DFT results

According to r²SCAN, TiPd₄Pt₃ (Immm, orthorhombic) has a mean ε2 over 800–2500 nm (interband only, no Drude term) of 65.

According to r²SCAN, SrNi₆Ga₁₂ (R-3m, rhombohedral) has a mean ε2 over 800–2500 nm (interband only, no Drude term) of 56.

According to r2SCAN+rVV10, BiSnSe3 (P21/m) has a mean ε2 over 800–2500 nm (interband only, no Drude term) of 5.6.

At the r²SCAN level, La₃Au₂In₄ (C2/m, monoclinic) shows a mean ε2 over 800–2500 nm (interband only, no Drude term) of 30.

According to r²SCAN, NbNiSn (P63/mmc) has a mean ε2 over 800–2500 nm (interband only, no Drude term) of 39.

According to r²SCAN, Sc₄P₃ (R-3m, rhombohedral) has a mean ε2 over 800–2500 nm (interband only, no Drude term) of 24.

At the r²SCAN level, Ir₅CuGa₄ (P4/mmm, tetragonal) shows a mean ε2 over 800–2500 nm (interband only, no Drude term) of 25.

According to r²SCAN, Y₂Co₂Te (P6₃/mmc, hexagonal) has a mean ε2 over 800–2500 nm (interband only, no Drude term) of 12.